DFT results

## Sr4Ag3As3I2 (R3m), (0001) surface
DFT-PBEsol results
work function: 4.5 eV